{"compound": "gas-phase dissociative electron attachment e⁻ + SiMe(OEt)2 → SiMe(OEt)⁻ + OEt", "method": "CCSD(T)//ωB97X-D3(BJ)", "remark": "not checked against measurements; a structure keeps a stray imaginary mode", "thermochemical threshold energy at 0 K [eV]": 3.26}
{"compound": "alpha-Al2O3", "space_group": "R-3c", "system": "silicon incorporated on the oxygen sublattice (SiO), 1×10²⁰ cm⁻³ defects in the +4 charge state, Si displaced on relaxation into an interstitial–vacancy-like pair, without phonon–carrier scattering", "method": "PBEsol (partly with r²SCAN force constants) + T-matrix and Boltzmann transport", "remark": "the same calculation in r2SCAN missed its lab check on dopants that give free carriers; the defect's scattering is probably a little low", "mean phonon-defect scattering rate (2 THz) [ns⁻¹]": 4.4, "mean phonon-defect scattering rate (3 THz) [ns⁻¹]": 53, "mean phonon-defect scattering rate (4 THz) [ns⁻¹]": 170, "mean phonon-defect scattering rate (6 THz) [ns⁻¹]": 330, "mean phonon-defect scattering rate (8 THz) [ns⁻¹]": 290, "mean phonon-defect scattering rate (12 THz) [ns⁻¹]": 290}
{"compound": "OH-terminated amorphous SiO2 (4.1 OH nm⁻²)", "system": "reaction [C11H19O2]* + HfCp(NMe2)3 → NMe2* + [C11H19O2]Hf(C5H5)(NMe2)2* (HfCp(NMe2)3 = (cyclopentadienyl)tris(dimethylamido)hafnium) at a full inhibitor layer of 2,2,6,6-tetramethyl-3,5-heptanedione (enol) (bound by Hthd + OH* → C11H19O2* + H2O; 1.4 per nm²), less one molecule per cell,, in-plane cell area 1.45 nm²", "method": "r²SCAN+rVV10", "remark": "an unconfirmed saddle; one patch of a glass that a learned potential made; the slab has a lower form", "Bader charge of the reacting Si atom at the transition state [e]": 3.30, "Bader charge of the reacting O atom at the transition state [e]": -1.31, "Bader charge of the reacting Hf atom at the transition state [e]": 2.40, "Bader charge of the reacting N atom at the transition state [e]": -1.39}
{"compound": "dimer-reconstructed Si(100)-(2×1) surface with each dimer atom capped by one H", "system": "etch step (*Ge)2(*GeH)SiH + F2(g) → (*Ge)(*GeH)SiHF + *GeF (F2 breaking the Si-Ge back bond; Ge in place of three of the site's Si neighbours), 1.18 nm² slab cell", "method": "HSE06-D3(BJ)//r²SCAN+rVV10", "remark": "not checked against measurements", "reaction energy (from the separated reactants to the product) [eV]": -6.04}
{"compound": "tetragonal (P42/nmc) Hf0.5Zr0.5O2:In with In at a cation-site fraction of 18.8% and compensating V_O at an O-site fraction of 4.69%", "system": "no applied stress, one SQS realization with cell contents Hf13Zr13In6O61", "method": "GGA-PBEsol", "remark": "not checked against measurements; the tetragonal cell is distorted, and is tetragonal only on average; nearer to cubic than to tetragonal", "shortest edge of the pseudocubic cell [Å]": 5.100, "middle edge of the pseudocubic cell [Å]": 5.100, "longest edge of the pseudocubic cell [Å]": 5.119}
{"compound": "monoclinic HfO2", "system": "nitrogen–copper defect pair (N(O)–Cu(i)), charge-state-specific ground-state geometry", "method": "r²SCAN", "remark": "its two charges lie on unlike sites or axes; not checked against measurements", "transition level above valence band (+1/0) [eV]": 1.52, "pressure coefficient of the transition level's height above the valence band (+1/0) [meV/GPa]": 3, "pressure coefficient of the transition level's depth below the conduction band (+1/0) [meV/GPa]": 2}
{"compound": "amorphous form of InGaZnO4", "system": "Ga atom (bonded to 4 O; 3.45 Å from the defect) at an O vacancy (charge 0; the missing O was bonded to 1 In and 3 Zn; nearest metals In at 1.6 Å, Zn at 1.8 Å, Zn at 2.2 Å, Zn at 2.6 Å and In at 3.2 Å)", "method": "r²SCAN", "remark": "not checked against measurements; a learned potential made the glass; with the core hole its sign may differ", "initial-state Ga 1s binding-energy shift (relative to its element's mean in the defect-free film) [eV]": 0.02, "initial-state Ga 1s binding-energy shift (relative to the same atom without the defect) [eV]": 0.03}
{"compound": "amorphous In-Ga-Zn oxide (In:Ga:Zn = 1:3:2)", "system": "O atom (of a hydroxyl; neighbours Ga at 2.01 Å (which has 5 O), Zn at 2.14 Å (4 O), In at 2.33 Å (6 O); H at 0.985 Å; 0.98 Å from the defect) at interstitial H (charge +1; as a hydroxyl; nearest metals Ga at 2.5 Å, Zn at 2.7 Å, In at 2.8 Å, Ga at 3.4 Å and Ga at 3.4 Å)", "method": "HSE06 ΔSCF on r²SCAN geometries", "remark": "a learned potential made the glass; without the cell's charged background, about 0.2 eV higher per unit of positive charge", "core-level O 1s binding-energy shift (relative to its element's mean in the defect-free film) [eV]": 1.98}
{"compound": "the gas-phase reaction SeHPh → Se + C6H6", "method": "PBE0-D3(BJ)", "remark": "not checked against measurements", "reaction enthalpy at 298 K [kJ/mol]": 163.7, "reaction entropy at 298 K and 1 bar [J/(mol K)]": 98}
{"compound": "aqueous half-reaction [Cu(CH2N5)(H2O)5]⁺ + e⁻ ⇌ [Cu(CH2N5)(H2O)] + 4 H2O", "system": "ligand, in any protonation state: 5-aminotetrazolate", "method": "PBE0-D3(BJ)/SMD//B3LYP-D4 with 12 explicit outer waters", "remark": "the method's mean absolute error on like measurements is 0.19 V; a structure keeps a stray imaginary mode", "standard reduction potential vs SHE [V]": 0.50}
{"compound": "SiO2 on Si(001) (model 3)", "system": "Si dangling bond (backed by three Si, a model of the Pb1 centre) with added F near the interface, 1.1 Å into the Si from interface 1", "method": "HSE", "remark": "one site in one model; the site was built around H, so may be tight; a lower structure may be missing; not checked against measurements", "binding energy (positive if bound) relative to a free F atom (charge 0 before and after) [eV]": 5.34, "binding energy (positive if bound) relative to a free F atom (Fermi level at the VBM of Si) [eV]": 5.22, "binding energy (positive if bound) relative to a free F atom (Fermi level at mid-gap of Si) [eV]": 5.34, "binding energy (positive if bound) relative to a free F atom (Fermi level at the CBM of Si) [eV]": 5.30}
{"compound": "gaseous HfCl4(C2H4)", "system": "name: tetrachloro(ethylene)hafnium", "method": "ωB97M-V without VV10//ωB97X-D3(BJ)", "remark": "not checked against measurements", "mean static electronic polarizability [Å³]": 17.8}
{"compound": "acetylacetone (enol) adsorbed on 4H-SiC(0001), with one H on each top Si atom", "system": "intact molecule, surface coverage 1.02 nm^-2", "method": "rev-vdW-DF2//r²SCAN+rVV10", "remark": "not checked against measurements", "adsorption energy (negative if bound) [eV]": -0.39}
{"compound": "gas-phase proton-transfer reaction ZrF4 + HI → ZrF3I + HF", "method": "transition-state theory with Eckart tunneling on CCSD(T)//ωB97X-D3(BJ)", "remark": "the same calculation in ωB97M-V missed its lab check on rates; its basis overbinds saddles with such heavy atoms, so the barrier is probably too low", "log10 of the rate constant in cm³ molecule⁻¹ s⁻¹ (100 °C, high-pressure limit)": -17.2, "log10 of the rate constant in cm³ molecule⁻¹ s⁻¹ (200 °C, high-pressure limit)": -16.3, "log10 of the rate constant in cm³ molecule⁻¹ s⁻¹ (300 °C, high-pressure limit)": -15.6, "log10 of the rate constant in cm³ molecule⁻¹ s⁻¹ (400 °C, high-pressure limit)": -15.1}
{"compound": "sinoite (Si2N2O)", "system": "boron–hydrogen defect pair (B(Si)–H(i)), charge +1, spin 1/2, about C1 symmetry, nucleus: Si with 1 O at 1.61 Å and 3 N at 1.70 to 1.82 Å, 1.82 Å from the atom with the most spin", "method": "PBEsol on HSE06 geometries", "remark": "the isotropic part lacks core polarization", "isotropic ²⁹Si hyperfine coupling a [MHz]": 15.3, "axial ²⁹Si hyperfine coupling b (A∥ = a + 2b) [MHz]": 0.24}
{"compound": "a free-standing (-111) film of 6 cation layers cut from monoclinic (P21/c) HfO2", "system": "bare, doped with 1 La for Hf and 1 interstitial H per 44 Å² cell, dopants in the second cation layer", "method": "one-shot HSE06 on r²SCAN+rVV10 orbitals and geometries", "remark": "not checked against measurements", "solution energy (taking up hexagonal La2O3 and H2O and giving off monoclinic HfO2) [eV per La]": 1.042}